Crystal, Space group, Case, Method, Remark, Result
MnSbS2Cl, "Pnma, No. 62", "(010) slab, 7.5 Å thick layer", sX-LDA, not the ground state, ionization energy 6.62 eV
Nb4Mo3Rh, "Pmmm, No. 47", "substitutional W on the Nb site (W_Nb) (next to 4 Mo and 4 Rh), sublattice concentration 1/16", DFT-HSE06, -, density of states within about 0.4 eV of the Fermi level 0.480 states/eV per atom
ZrNiCuAl, P-6m2, -, DFT-HSE06, -, theoretical band gap 0.00 eV
ScMnSi, "P4/nmm, No. 129", "(001) slab, 13.3 Å thick layer", mBEEF, -, density of states within about 0.2 eV of the Fermi level 0.377 states/eV per atom; spin polarisation near the Fermi level -33.46 %; largest spin moment on one atom 2.300 μB
Y2PdGe, Amm2, "(110) surface, 11.5 Å film", r²SCAN+SOC, -, theoretical band gap 0.00 eV
NbIr, "P4/mmm, No. 123", "substitutional Al on the Nb site (Al_Nb), dopant: Al, 25%", DFT-r2SCAN, -, lattice constant a 2.874 Å; lattice constant c 3.751 Å; mean distance from the doped site to its 12 nearest neighbours 2.801 Å; change in volume per atom -2.261 %
Ca3TaO6, R-3, "neutral O vacancy (site 2 of 2), 40-atom cell, from the pure elements", MACE-MPA-0 (machine-learned potential), -, defect formation energy -1.72 eV
Hf2TiGe2, "C2/m, No. 12", -, TM, -, theoretical band gap 0.00 eV
LiCu2Si, Fm-3m, "(110) surface, 6.0 Å film", rMS-RPBEl, -, work function 4.07 eV
In6AsP5, P31m, -, DFT-PBEsol, -, volume 25.8 Å³/atom
Fe4Ni5, "I4/mmm, No. 139", "(100) slab, 15.0 Å thick layer", DFT-PBEsol, -, surface energy 2.77 J/m2
K4Pd2H6BrCl, "Imm2, No. 44", -, HSE03, doubtful, hole mass (harmonic mean over directions) 1.164 m_e
MgRh2Si, Cmcm, -, PET-OMat-S (machine-learned potential), without LO-TO splitting, top optical phonon 425 cm-1
Mg2La3Pt2AuIn, Amm2, "(010) surface, 6.6 Å film", r²SCAN+SOC, doubtful: it includes the strain energy of another functional's geometry, surface energy 1.16 J/m2
MnAg4Au4Cu2, "Cm, No. 8", -, DFT (LDA), -, net moment 0.37 μB/atom
Mn2Pd7Sn3, "I4/mmm, No. 139", "neutral Pd-site vacancy (V_Pd) (next to 8 Pd and 6 Sn), periodic cell with 24 atoms", PBEsol+DMFT, -, largest lasting moment of a d shell in the paramagnet 3.970 μB; largest instantaneous moment of a d shell 4.050 μB
Zr2Se3Te, "Cc, No. 9", "two-dimensional structure, 1 monolayer", HISS+SOC, -, theoretical band gap 0.82 eV
orthorhombic LaFeO3, Pnma, "Ba substituting for La, 1 in 8", DFT-r2SCAN, -, lattice constant a 5.564 Å; lattice constant b 7.868 Å; lattice constant c 5.577 Å; mean distance from the doped site to its 12 nearest neighbours 2.885 Å; change in volume per atom -0.696 %
BaRh2In, "R-3m, No. 166", "(10-10) slab, 8.0 Å thick layer", DFT-HSE06, -, work function 3.24 eV
Fe6CoSi, "P4/mmm, No. 123", "neutral Si-site vacancy (V_Si), 32-atom host supercell, chemical potentials taken from the elemental phases", MACE-MPA-0 (machine-learned potential), -, defect formation energy 3.12 eV
Mg6RhBi2, "P-62m, No. 189", "(10-10) slab, 7.0 Å thick layer", DFT-PBEsol, doubtful, work function 3.86 eV
Co2NiCuAl4, "Pmm2, No. 25", "substitutional Pt on the Co site (Pt_Co) (site 2 of 2), sublattice concentration 1/8", DFT-HSE06, -, density of states within about 0.4 eV of the Fermi level 0.216 states/eV per atom
In6Ga2TeSe7, -, "neutral Te-on-Ga antisite defect (Te_Ga) (next to 1 In, 1 Se and 2 Te) in a sheet, 32-atom host supercell, chemical potentials taken from the elemental phases", AM05, doubtful: it includes the strain energy of another functional's geometry, defect formation energy 2.03 eV
Ca3Al2Si2, Immm, "(010) surface, 11.1 Å film", HSE12, -, theoretical band gap 0.00 eV
LaInAl, "P-6m2, No. 187", -, DFT-PBEsol, -, lattice constant a 4.761 Å; lattice constant c 3.855 Å
MgTiPt6, "P4/mmm, No. 123", -, HISS, -, density of states within about 0.4 eV of the Fermi level 0.450 states/eV per atom
Pd6Sn2Si, -, "(10-10) film, about 12 Å thick (on the ordered crystal's own axes)", OFR2, -, work function 4.57 eV
V6MoRu, P4/mmm, "Mn substituting for V (site 1 of 3), 1 in 24", PET-OMat-S (machine-learned potential), -, substitution energy -0.24 eV
Bi6SbAs3Se4, "P1, No. 1", -, DFT (LDA), -, theoretical band gap 0.00 eV
FrPbCO3F, "P-6m2, No. 187", "(11-20) slab, 10.8 Å thick layer", DFT-r2SCAN, "doubtful: the cells may differ in a second way, such as a distortion that only some of them made, so their differences needn't come from the stated change", theoretical smallest direct gap 3.894 eV
RuCoGaGe, "F-43m, No. 216", "substitutional Hg on the Ga site (Hg_Ga), sublattice concentration 1/8", vdW-DF3-opt1, doubtful: it includes the strain energy of another functional's geometry, substitution energy 2.00 eV
Mg4PdAg2Sn, R-3m, "neutral Ag vacancy, 32-atom cell, from the pure elements", DFT-r2SCAN, -, defect formation energy 0.32 eV